AgCu2Sn (space group P4/mmm) by PBEsol+D3 → calculated band gap 0.00 eV
ordered W0.6Mo0.4Si2 (space group Fmmm) by PBEsol (remark: without LO-TO splitting) → highest zone-center phonon frequency 446 cm-1
B1 lithium hydride by GW (G0W0 from PBEsol) → calculated smallest direct gap 4.728 eV
CoAg (space group R-3m), at a pressure of 3 GPa by MACE-MPA-0 (machine-learned potential) → volume 14.3 Å³/atom